First-principles data

With r2SCAN, we obtain for HfPd₂Pt₅ [#69] a N(E_F) of 0.87 per eV per atom.
With r2SCAN, we obtain for Rb₃AuSn₄ [#59] a band-gap shift per unit pressure of -82.3 meV/GPa, a computed change in band gap per unit volumetric strain of 1.21 eV, a computed slope of the minimum direct gap vs. ln(V/V_0) of 0.66 eV and a bulk modulus of 14.7 GPa.
Calculations on SrZn₂Sb₂ [#38] with r2SCAN+rVV10 yield a formation energy per atom of -0.53 eV atom⁻¹.
With r2SCAN, we obtain for Rb₂Tl₂PdO₆ [#12] an electric field gradient V_zz at Rb of -10.4 ×10²¹ V/m², a η of the EFG at Rb of 0.13, a magnitude of C_Q(Rb) of 33.5 MHz, a highest-frequency Rb NQR line of 16.8 MHz, an electric field gradient V_zz at Tl of 21.0 ×10²¹ V/m² and a η of the EFG at Tl of 0.03.